Computed values

HfGa₂ in P6/mmm was studied in SevenNet-0 (machine-learned potential) (remark: doubtful: it relaxed to a cell whose proportions differ from the given one's by over 8%), where its ΔHf equals -0.3 eV/atom.

BaPdAgBiSb in Pma2 (m/n superlattice, m = 2, n = 2) was studied in vdW-DF-cx (remark: doubtful: it includes the strain energy of another functional's geometry), where its ΔHf equals -0.6 eV/atom.

Ag₂AlInSe₄ in P2₁ (m/n superlattice, m = 2, n = 2) was studied in r2SCAN, where its ΔHf equals -0.5 eV/atom.

Within r2SCAN, MgCo2Zn3SnSi in P3m1 (2 + 2 superlattice) is found to have a ΔHf of 0.0 eV/atom.

Within rev-vdW-DF2, HfZrTi₂Te₈ in P2₁/m (m/n superlattice, m = 2, n = 2) is found to have a ΔHf of -0.8 eV/atom.

α-zirconium monosilicide in Pnma was studied in PET-MAD-S 1.6 (machine-learned potential), where its ΔHf equals -1.0 eV/atom. Experimentally, it has a formation enthalpy of -37 kcal/mol (FeB type, 298 K).

Within PBEsol, PdAu₄ in Immm is found to have a ΔHf of -0.1 eV/atom.

Within MS-B86bl, FeB-type titanium monosilicide is found to have a ΔHf of -0.7 eV/atom. Experiment gives it a formation enthalpy of -39.2 kcal/mol (298 K).

Within BEEF-vdW, Zr₄Pt₄SiGe₃ in Pm (remark: doubtful: it includes the strain energy of another functional's geometry) is found to have a ΔHf of -1.0 eV/atom.

Within LAK, calcium zinc oxysulfide (CaZnOS) in P6₃mc (remark: doubtful: it includes the strain energy of another functional's geometry) is found to have a ΔHf of -2.2 eV/atom.

CuAl in Pm3̄m was studied in PET-OMat-S (machine-learned potential), where its ΔHf equals -0.2 eV/atom. In the lab, CuAl (C2/m) shows a formation enthalpy of -9.8 kcal/mol (298 K).

Within PBEsol, Mg₂PdCu₃ in R3̄m is found to have a ΔHf of -0.3 eV/atom.

Mo2BC2 in Imm2 was studied in PET-MAD-S 1.6 (machine-learned potential), where its ΔHf equals 0.2 eV/atom.

Mg2Rh2Ga3 in C2/m was studied in PET-OMat-S (machine-learned potential), where its ΔHf equals -0.5 eV/atom.

CoAgPtNiAl₄ in Pmmm (m/n superlattice, m = 1, n = 1) was studied in r2SCAN (remark: doubtful: it includes the strain energy of another functional's geometry), where its ΔHf equals -0.6 eV/atom.

Within PBEsol, Mo₂SiP in P2₁/c (m/n superlattice, m = 2, n = 2) is found to have a ΔHf of -0.5 eV/atom.

Within LDA, Ca₂LaScCu₂Se₆ in Pm (m/n superlattice, m = 1, n = 1) (remark: doubtful: it includes the strain energy of another functional's geometry) is found to have a ΔHf of -1.5 eV/atom.

BeMg₂SSe₂ in Imm2 was studied in optPBE-vdW (remark: doubtful: it includes the strain energy of another functional's geometry), where its ΔHf equals -1.2 eV/atom.

Ni₂Ga₂Al in P3̄m1 was studied in vdW-DF2 (remark: doubtful: it includes the strain energy of another functional's geometry), where its ΔHf equals -0.3 eV/atom.

zirconium germanate (ZrGeO₄) in I4₁/amd was studied in r2SCAN, where its ΔHf equals -2.8 eV/atom.

Within r2SCAN-L, Cr₄In in I4/m (remark: not the ground state; doubtful) is found to have a ΔHf of 0.3 eV/atom.

Mo2FeCoIr4 in Pmmm (1 + 1 superlattice) was studied in MACE-MPA-0 (machine-learned potential), where its ΔHf equals -0.2 eV/atom.

Within PET-MAD-S 1.6 (machine-learned potential), Cd3S2Se in Cc is found to have a ΔHf of -0.8 eV/atom.

Zr₃Pb in P6₃/mmc was studied in r2SCAN-L (remark: doubtful: it includes the strain energy of another functional's geometry), where its ΔHf equals -0.2 eV/atom.

CaYSeS in P4mm (m/n superlattice, m = 2, n = 2) was studied in r2SCAN+SOC (remark: doubtful: it includes the strain energy of another functional's geometry), where its ΔHf equals -2.3 eV/atom.

Within r2SCAN, La₂VWN₄ in P4/mmm (m/n superlattice, m = 1, n = 1) is found to have a ΔHf of -1.3 eV/atom.

HfRuGe in P-6m2 was studied in HSE06, where its ΔHf equals -0.7 eV/atom.

Within r2SCAN, Fe₃Pt in Pmmn (remark: doubtful: it includes the strain energy of another functional's geometry) is found to have a ΔHf of 0.0 eV/atom.

Hf₂Ru in P4/mmm was studied in PBEsol, where its ΔHf equals -0.5 eV/atom.

Hf₃Nb₃Sn₂ in R32 (m/n superlattice, m = 1, n = 1) was studied in r2SCAN+D3(BJ)-ATM, where its ΔHf equals -0.2 eV/atom.

Y₂AlSn₂ in Immm was studied in HSE06 (remark: doubtful: it includes the strain energy of another functional's geometry), where its ΔHf equals -0.7 eV/atom.

V₂Ru₄ZnSi in P4/mmm (m/n superlattice, m = 1, n = 1) was studied in r2SCAN, where its ΔHf equals -0.5 eV/atom.